formula & system & method & remark & log10 of the reverse rate constant in s⁻¹ at 300 °C, per site at unit coverages \\
\hline
reaction Ru(EtCp)(dmpd)* + O* → Ru(cyclo[C(CH2CH2)CHCHCHCH])(dmpd)* + OH* on Ru(10-11) & dmpd: 2,4-dimethylpentadienyl & harmonic transition-state theory on rev-vdW-DF2 & this method missed its lab check on barriers; an adsorbate's ring lies on the surface, and has nearly left its metal & -24.6 \\
the reaction RuH(PF3)2* → Ru(PF3)2* + H* on Al/Ru-terminated RuAl(110) & - & harmonic transition-state theory on r2SCAN+rVV10//rev-vdW-DF2 & the same calculation in rev-vdW-DF2 missed its lab check on barriers; a pose with a barely broken bond is lower; the saddle has no imaginary mode on a rigid slab; the slab's lower magnetic state isn't used & 9.6 \\